DFT results

compound & space group & case & functional & result \\
\hline
Al4 Co2 Rh1 Ru1 & I4/mmm, #139 & (001) plane strained biaxially by +1.5% & DFT (r2SCAN) & strain-induced change in total energy 6.904 meV/atom; mean in-plane stress σ$_{∥}$ (positive = tensile) 5.907 GPa \\
Ga1 In1 O6 Sc2 & R3, #146 & uniaxially strained by +0.75% along [11$\bar{2}$0] & DFT (r2SCAN) & strain-induced change in total energy 0.425 meV/atom; uniaxial stress σ (positive in tension) 1.686 GPa \\